DFT results

A Se(N) center in wurtzite indium nitride was studied in r²SCAN, where its d_min(Se–In), q = +1 equals 2.53 angstrom and its distance of the Se atom from the lattice site, charge +1 equals 0.07 angstrom.